Calculated properties

Crystal, Case, Method, Remark, Transition state (TS) energy with the non-interacting neutral passivated defect and H2O gas molecule as the reference [eV]
Si dangling bond (three O back bonds) near the interface of SiO2 with the polar faces of 4H-SiC, "4.6 Å into the amorphous SiO2 from interface 1, the Si face, (0001), of 4H-SiC against SiO2, total charge 0, reaction: Si-F + H2O → Si-OH + HF", RPBE, one path at one site in one model; a higher saddle may be missing; not checked against measurements, 1.82